crystal, space group, case, method, result, lab value
Bi2Sb4STe8, #1, -, r²SCAN+D3(BJ), lattice constant a 4.267 Å; lattice constant b 10.63 Å; lattice constant c 11.31 Å, -
(001)-oriented B-Ta2O5 surface, -, 5.4 Å thin film, hybrid DFT (HSE06), computed band gap 4.01 eV, bulk Ta2O5 (phase not stated): band gap 3.9 eV